## Ag2 Ge1 Hg1 S4 (I-42m)
DSH results
calculated direct gap Eg,dir: 1.583 eV

## In3 N2 P1 (I-4m2)
N12 results
electronic density of states near the Fermi level (within about 0.2 eV): 0.131 states/eV per atom

## CdHfO3 (R-3)
HSE06 results
remark: without LO-TO splitting
ω_max(Γ): 657 cm-1

## AuSn2 (Pnnm), +3% biaxial strain in the (010) plane
PBEsol results
calculated electronic band gap: 0.00 eV
observed: unstrained AuSn2 (Pbca): band gap = 0 eV (a metal, no gap)

## magnesium orthosilicate (P-3m1), uniaxial strain ε = -2.4% along [1-100]
r2SCAN results
strain averaged over the two transverse directions: 0.638 %

## Ga2Al2BSb5 (R3m)
TASK results
electronic density of states near the Fermi level (within about 0.2 eV): 0.026 states/eV per atom

## Si1 Ta1 (Pnma), uniaxial strain ε = -1% along [001]
r2SCAN results
electronic density of states near the Fermi level (within about 0.2 eV): 0.469 states/eV per atom
E_strained − E_unstrained: 1.734 meV atom⁻¹
longitudinal stress in uniaxial tension (+) or compression (−): -3.711 GPa

## aluminum antimonide (P63/mmc)
HSE06 results
electronic density of states near the Fermi level (within about 0.2 eV): 0.289 states/eV per atom
mean Fermi velocity ⟨vF⟩: 8.891 10⁵ m/s

## Fr3CsCuBr3 (Amm2)
PBEsol results
orientationally averaged electronic relative permittivity εr,∞: 3.206
mean long-wavelength refractive index: 1.791

## Cu6 Mo1 Nb1 (P4/mmm)
SOGGA results
cell volume per atom: 12.6 Å³ per atom

## Pt5 Ti1 (Cmmm)
EAM (force field) results
lowest optical phonon frequency at Γ (imaginary shown as negative): 81.82 cm-1

## C1 Ga1 Ta2 (R3m)
r2SCAN results
lattice constant a: 3.086 Å
c: 20.56 Å
density ρ: 13.03 g/cm³
⟨dNN⟩: 2.332 Å
observed: C1 Ga1 Ta2 (P63/mmc): density = 13.05 g/cm³ (theoretical density from lattice parameters)

## Ca2 O7 Sr1 Ti2 (I4/mmm)
MACE-MPA-0 (machine-learned potential) results
remark: without LO-TO splitting
ω_max(Γ): 689 cm-1

## Au2 Cd1 Si1 Te4 (I-42m)
optB88-vdW results
maximum phonon frequency at Γ (simulation cell): 310.3 cm-1

## As1 H1 K1 Na1 (P3m1)
MACE-MPA-0 (machine-learned potential) results
E_f: -0.37 eV/atom

## ordered Sc0.5Al0.5N (P4/mmm), under 1.5 GPa
sX-LDA results
calculated direct gap Eg,dir: 1.566 eV